DFT results

Hf₃C₂N(001) surface (I4/mmm), 13.7-Å-thick slab by DFT (PBEsol) => mean distance to the nearest neighbour 2.217 Å, distance between the film's outermost nuclei 11.35 Å, shortest distance between two atoms 2.136 Å
K₂ZrO₃ (Pnma), neutral interstitial O, 24 atoms per supercell by r2SCAN meta-GGA => largest shift of a host atom 0.353 Å
ZrO2 (P42/nmc), (101) surface, 5.9 Å film by DFT-LDA => ionization energy 6.7 eV
InB2AlP4 (Amm2) by SCAN => electron effective mass 0.52 electron masses